DFT results

Q: What does DFT (r2SCAN) give for tin(IV) pyrophosphate (P-1)?
A: The isochoric specific heat at 298 K is 0.534 J/(g K).

Q: What does DFT (r2SCAN) give for PtS2 (Fd-3m) (at 300 K)?
A: The cubic forces at classical thermal displacements percent of harmonic is 13, the four phonon percent of heat carrying phonons scattering is 4 and the tunnelling percent of conductivity is 1.

Task: estimate the DFT (r2SCAN) result for Nb3S4 (P63/m).
Answer: vibrational free energy (50 K) 46 meV/atom, vibrational free energy (100 K) 44 meV/atom, vibrational free energy (200 K) 32 meV/atom, vibrational free energy (298 K) 10 meV/atom, vibrational free energy (600 K) -96 meV/atom and vibrational free energy (1000 K) -295 meV/atom

Task: estimate the r²SCAN+rVV10 result for C4H8Li2O8 (P-1) (remark: without LO-TO splitting).
Answer: highest zone-center phonon 3414 cm⁻¹